First-principles data

Si–N bond cleavage in Si(NH$_2$)$_3$-NHSi(CH$_3$)$_3$ (a cluster model of SiCN) by HF$_2$⁻ in aqueous solution, 3 added explicit waters, c(etchant) = 1 mol/L, along the associative path | LC-ωPBE-D3(BJ)/SMD//B3LYP-D4 (remark: this method missed its lab check; in ωB97M-V/SMD it lies below a neighboring minimum, so is no barrier from that side) | free energy of the hydrogen-transfer transition state TS2 with respect to the isolated reactants at 25 °C 15.9 kJ mol⁻¹
β-silicon nitride (P6$_3$/m), interstitial silicon ($\mathrm{Si_{i}}$), charge -1, spin 1/2, about Cs symmetry, nucleus: N with 3 Si at 1.74 to 1.76 Å, 3.07 Å from the atom with the most spin, mean of 2 alike | HSE06 | principal component of A(¹⁴N) with the smallest absolute value 2.71 MHz | principal component of A(¹⁴N) with the second-largest magnitude 2.74 MHz | largest-magnitude principal value of the ¹⁴N hyperfine tensor 5.38 MHz | core-polarization contribution to the ¹⁴N isotropic hyperfine coupling constant -0.73 MHz